Computed values

We ran DFT (LDA) on Mg₂Zn₄Se₂S₃Te (space group Cm) and found that its calculated band gap is 1.03 eV. When a (001) slab of Na₄SnSe₄ (space group P4̄2₁c) (14.5 Å thick) is calculated with HSE12, the calculated band gap is 2.86 eV. As measured, bulk Na4SnSe4 (tetragonal) has a band gap of 2.17 eV (single crystal). When a (100) slab of YRu₂CP (space group Cmcm) (7.5 Å thick) is calculated with optB88-vdW, the calculated band gap is 0.00 eV. When WSeO₆ (space group R3̄) is calculated with DD-r2SCANH, the calculated band gap is 2.84 eV. We ran DFT-HSE06 on a (101̄1) slab of LaV₆Sn₆ (space group P6/mmm) (12.7 Å thick) and found that its calculated band gap is 0.00 eV. We ran vdW-DF on a (001) slab of LaZrCu (space group Cmcm) (9.9 Å thick) and found that its calculated band gap is 0.00 eV. We ran DFT-PBEsol on YbGa₂Al₂ (space group I4/mmm) and found that its calculated band gap is 0.00 eV. We ran HISS on a sheet of AgInP2Se6 (space group P-31c) (4 layers) and found that its calculated band gap is 1.99 eV.